Calculations on MgSeO$_4$ (magnesium selenate) (space group I$\bar{4}$, tetragonal) with HSE06 hybrid DFT yield a conduction-band effective mass of 0.62 m_0. With r2SCAN+D3(BJ), we obtain for Cs2CaH2F2 (space group I4/mmm) a conduction-band effective mass of 0.61 m_0. With r2SCAN+D3(BJ), we obtain for SSb$_3$ScTe$_5$ (space group Pm, monoclinic) a conduction-band effective mass of 0.32 m_0. Calculations on ordered GaP$_{0.4}$As$_{0.2}$Sb$_{0.4}$ (space group I$\bar{4}$m2, tetragonal) with r2SCAN meta-GGA yield a conduction-band effective mass of 0.07 m_0. Calculations on TiSnGe2O8 (space group Imm2) with DFT (PBEsol) yield a conduction-band effective mass of 0.53 m_0. With AM05, we obtain for ordered Mg$_{0.6}$Zn$_{0.4}$S$_{0.8}$Te$_{0.2}$ (space group P1, triclinic) a conduction-band effective mass of 0.20 m_0. With mBJ, we obtain for GaKS$_3$SeSn (space group P1, triclinic) a conduction-band effective mass of 0.83 m_0. With DFT-LDA, we obtain for In$_2$N$_4$ScY (space group P2/m, monoclinic) a conduction-band effective mass of 0.36 m_0. With r2SCAN meta-GGA, we obtain for LaN$_2$SeTa (space group P4mm, tetragonal) a conduction-band effective mass of 0.45 m_0. Calculations on BiS$_4$Se$_2$Y$_3$ (space group Pm, monoclinic) with HSE06+D3(BJ) yield a conduction-band effective mass of 0.65 m_0. With r2SCAN meta-GGA, we obtain for Mg$_2$Na$_2$O$_7$Si$_2$ (space group P$\bar{3}$1m, trigonal) a conduction-band effective mass of 0.44 m_0. Calculations on AlBi₂O₆Sc (space group R3) with DFT-LDA yield a conduction-band effective mass of 0.52 m_0. Calculations on MgBe3S2Te2 (space group Amm2) with r2SCAN meta-GGA yield a conduction-band effective mass of 0.37 m_0. Calculations on Li$_2$PRb (space group R$\bar{3}$m, rhombohedral) with HSE06 hybrid DFT yield a conduction-band effective mass of 0.26 m_0. Calculations on AsNa$_3$Se$_4$ (space group I$\bar{4}$3m, cubic) with DFT (PBEsol) yield a conduction-band effective mass of 0.44 m_0. Calculations on F$_6$InLa (space group Fm$\bar{3}$m, cubic) with vdW-DF3-opt1 yield a conduction-band effective mass of 0.79 m_0. Calculations on ordered Mg$_{0.25}$Hg$_{0.5}$Zn$_{0.25}$Te$_{0.5}$S$_{0.5}$ (space group Fmm2, orthorhombic) with r2SCAN meta-GGA yield a conduction-band effective mass of 0.09 m_0. Calculations on LiAlSe2O8 (space group C2/m) with r2SCAN meta-GGA yield a conduction-band effective mass of 0.58 m_0. With TASK, we obtain for Ga2ZnSnN4 (space group Pm) a conduction-band effective mass of 0.15 m_0. Calculations on ordered Sc$_{0.2}$Ga$_{0.8}$N (space group I$\bar{4}$m2, tetragonal) with DFT (PBEsol) yield a conduction-band effective mass of 0.21 m_0. With DFT (PBEsol), we obtain for Ca$_4$CdS$_6$Sr (space group C2/m, monoclinic) (remark: doubtful) a conduction-band effective mass of 0.45 m_0. Calculations on AlO$_4$ScZn (space group Imma, orthorhombic) with DFT (PBEsol) yield a conduction-band effective mass of 0.36 m_0. With DFT (PBEsol), we obtain for CdI$_4$Li$_2$ (space group C2/m, monoclinic) a conduction-band effective mass of 0.30 m_0. Calculations on Hg$_3$PbS$_4$ (space group P$\bar{4}$3m, cubic) with TPSS yield a conduction-band effective mass of 0.55 m_0. With TASK, we obtain for Zn₂PbSiSbP₃ (space group P1, No. 1) (remark: doubtful: the gap is so narrow that the bands may be inverted) a conduction-band effective mass of 0.28 m_0. With r2SCAN meta-GGA, we obtain for BaCdF4 (space group Cmc21) a conduction-band effective mass of 0.59 m_0. Calculations on BeBr$_2$ClCs (space group Cmc2$_1$, orthorhombic) with DFT (PBEsol) yield a conduction-band effective mass of 0.37 m_0. Calculations on Hg3NCl3 (space group Pm) with DFT (PBEsol) yield a conduction-band effective mass of 0.20 m_0. With r2SCAN meta-GGA, we obtain for BaY$_2$O$_4$ (barium yttrium oxide) (space group Fd$\bar{3}$m, cubic) a conduction-band effective mass of 0.47 m_0. With mTASK, we obtain for CrLiSe$_2$ (space group R3m, rhombohedral) a conduction-band effective mass of 0.73 m_0. Calculations on LiNaO$_6$TeTi (space group R3, rhombohedral) with DFT (PBEsol) (remark: doubtful) yield a conduction-band effective mass of 0.89 m_0. With r2SCAN+D3(BJ), we obtain for Ga$_2$O$_{11}$Si$_4$ (space group P$\bar{1}$, triclinic) a conduction-band effective mass of 0.50 m_0.